{"compound": "orthorhombic HgCaBaP2", "space_group": "No. 36", "method": "HSE06", "remark": "doubtful: it includes the strain energy of another functional's geometry", "E_f [eV atom⁻¹]": -0.97}